According to r²SCAN, the lanthanum zinc silicide LaZnSi (Imma) has a density ρ of 5.728 g cm⁻³, an average nearest-neighbour interatomic distance of 2.695 Å, an a of 4.120 Å, a b-axis length of 8.912 Å, a lattice parameter c of 7.338 Å and a mean distance between the silicon site and the 4 closest atoms of 2.624 Å. According to WC, Ca4PbTe5 (I4/mmm) has a calculated bandgap of 1.3 eV. At the BEEF-vdW level, TaAu2 intermetallic (P6/mmm) shows a density of electronic states g(E) within roughly 0.4 eV on either side of the Fermi level of 0.390 states/eV per atom and a maximum phonon frequency at Γ (simulation cell) of 166.9 cm-1. According to PBEsol, ScPSe3 (P21/m) has a calculated lowest direct bandgap of 0.413 eV.